{"compound": "SrMg2PtZn", "space_group": "I4mm", "method": "DFT (r2SCAN)", "reflectivity for light of wavelength 450 nm [%]": 55, "reflectivity for light of wavelength 550 nm [%]": 71, "reflectivity for light of wavelength 633 nm [%]": 69, "reflectivity for light of wavelength 650 nm [%]": 69}
{"compound": "monoclinic ScCa2SbO6", "space_group": "No. 12", "method": "DFT (r2SCAN)", "compression modulus [GPa]": 165}